DFT results

crystal, symmetry, system, functional, remark, result
LiClF2, P63/mmc, -, HSE06, -, V/N 13.5 A^3/atom
AgAlSnTe2S2, No. 5, -, r²SCAN, -, V/N 29.0 A^3/atom
Ti3RuCd2, No. 123, -, PET-OMat-S (machine-learned potential), -, incompressibility 112 GPa
BeMg3SeTe3, No. 156, -, AK13, -, calculated electronic band gap 3.17 eV
NaLiTa2S4, P-3m1, -, r²SCAN, -, formation energy from the elements -1.42 eV per atom
Cs2WO2S2, No. 15, -1.5% biaxial strain parallel to (001), HSE06, -, calculated minimum vertical band gap 3.815 eV
ordered Ca4NPTe0.5Se0.5, No. 38, -, r2SCAN0, -, calculated electronic band gap 2.50 eV
Zr3TaN4, No. 25, -, PBEsol, -, Debye temperature derived from elastic moduli 616.5 K
LiBaAlSb2, No. 119, -, PET-OMat-S (machine-learned potential), -, elastic modulus C44 13.40 GPa; isotropic Poisson ratio (VRH) 0.291; longitudinal sound velocity v_l (polycrystalline) 3.485 km s⁻¹; transverse elastic wave velocity in the polycrystal 1.891 km s⁻¹; Debye temperature derived from elastic moduli 205.6 K
CdAlSbSe, No. 160, -3% biaxial strain parallel to (0001), CAM-B3LYP, without LO-TO splitting, highest optical phonon frequency at Γ 357 1/cm
Ba3Mg2Cu2As4, P-3m1, -, r²SCAN, -, electron effective mass m* 0.66 m0
CdHgZn5Se7, No. 160, -, MACE-MPA-0+D3(BJ) (machine-learned potential), -, elastic modulus C44 15.89 GPa; isotropic Poisson ratio (VRH) 0.348; longitudinal sound velocity v_l (polycrystalline) 3.812 km s⁻¹; transverse elastic wave velocity in the polycrystal 1.842 km s⁻¹; Debye temperature derived from elastic moduli 212.2 K
ordered Ge0.125Si0.875C, No. 115, -, PBEsol, -, incompressibility 217 GPa
zinc-blende BeS, F-43m, -1% biaxial strain in the (111) plane, GAM, -, calculated minimum vertical band gap 5.805 eV
W6ZnSi, Pm-3, -, PBEsol, without LO-TO splitting, highest optical phonon frequency at Γ 313 1/cm
CuNb2S5O, P1, +4.5% uniaxial strain along [010], PBEsol, -, "near-Fermi-level density of states (DOS, window half-width ≈ 0.2 eV) 0.320 states/eV per atom; total energy per atom referenced to zero strain 6.544 meV atom⁻¹; applied uniaxial stress (σ > 0 for tension) 2.256 GPa"
ordered Sn0.4Ge0.6, No. 12, -, r²SCAN, -, V/N 27.5 A^3/atom
CsLiS, No. 187, -, r2SCAN+D3(BJ), doubtful: it includes the strain energy of another functional's geometry, formation energy from the elements -1.39 eV per atom
Rb2Pb2S3, No. 12, -, r2SCAN+SOC, -, electron effective mass m* 0.52 m0
HfZrZnN, No. 12, -, r²SCAN, -, D_calc 9.274 g/cm³; mean distance to the closest neighbouring atom 2.362 angstrom; lattice parameter along the a axis 13.73 angstrom; length of lattice vector b 3.270 angstrom; c 5.606 angstrom; lattice angle β of the conventional cell 96.52 degrees
Sc2HfCu2, No. 164, -, r²SCAN, -, D_calc 6.829 g/cm³; mean distance to the closest neighbouring atom 2.702 angstrom; lattice parameter along the a axis 4.448 angstrom; c 5.611 angstrom; average distance from the Cu site to its 11 nearest neighbors 2.830 angstrom
W2TiMoTe8, P-6m2, -, rVV10, -, V/N 27.0 A^3/atom
BaIn2P2, No. 194, -, PET-OMat-S (machine-learned potential), without LO-TO splitting, highest optical phonon frequency at Γ 265 1/cm
Cs3NbSe3Te, R3m, -, HSE06, -, formation energy from the elements -1.20 eV per atom
ZrTi5C6, No. 164, -, MS-B86bl, -, "near-Fermi-level density of states (DOS, window half-width ≈ 0.4 eV) 0.147 states/eV per atom"
potassium tellurate(IV), No. 9, -, r²SCAN, -, electron effective mass m* 1.51 m0
MgCu2SiSeTe3, Cm, +1.5% biaxial strain in the (001) plane, HSE06, -, "calculated minimum vertical band gap 1.599 eV; total energy per atom referenced to zero strain 2.361 meV atom⁻¹; average in-plane normal stress (+ tensile, − compressive) 0.935 GPa"
NaSbO2, C2/c, -, DD-r2SCANH, -, calculated electronic band gap 3.25 eV
LaO, Fm-3m, -, PBEsol, -, incompressibility 141 GPa
P2O2S, No. 164, -, MVS, -, "near-Fermi-level density of states (DOS, window half-width ≈ 0.2 eV) 0.164 states/eV per atom"
Sr2FeCuO6, No. 148, fixed Sr2FeAuO6 cell, MVS, -, "near-Fermi-level density of states (DOS, window half-width ≈ 0.2 eV) 0.464 states/eV per atom; spin polarisation near the Fermi level -93.12 %; maximum local spin moment 2.881 μB"
Pb2MgN6C6O6, No. 148, -, r²SCAN, -, V/N 10.8 A^3/atom